GeSb2Se2Te2, ultrathin sheet, ε_biax = +2.4% in plane / DFT-PBEsol / strain energy per atom 7.686 meV per atom / mean normal membrane stress (tension positive) 2.589 N/m
NbTaC2 (R-3m, No. 166), -2.25% strain applied along the [1-100] axis / PET-OMAD-S (machine-learned potential) / atomic volume 10.9 Å3/atom
LaYIn2O6 (P3m1), at 9 GPa / DFT-PBEsol / electron effective mass 0.33 m₀
WMoSSe3 (P3m1, No. 156), +3% strain applied along the [0001] axis / GLLB-SC (remark: doubtful) / reciprocal of the direction-averaged inverse hole effective mass 0.654 m₀
MoS2, sheet / revPBE / E_vac − E_CBM 4.31 eV
Zn3Mg2O5 (Imm2, No. 44), (010) plane strained biaxially by +1.5% / DFT-PBEsol / reciprocal of the direction-averaged inverse hole effective mass 1.190 m₀ / strain energy per atom 3.526 meV per atom / mean in-plane stress (negative in compression) 3.358 GPa
Al2RuLa3O9 (P4/mmm, No. 123) / DFT-PBE / ρ 6.833 g/cm³ / average nearest-neighbour interatomic distance 2.073 Å / unit-cell parameter a 3.876 Å / lattice parameter c 11.58 Å / avg. NN distance at the Ru site (6 neighbors) 1.973 Å
TaGaBa2O6 (P4/mmm, No. 123), (100) plane strained biaxially by +1.2% / DFT-PBEsol (remark: doubtful) / min. optical phonon freq. at Γ (imag. as negative) 30.02 cm-1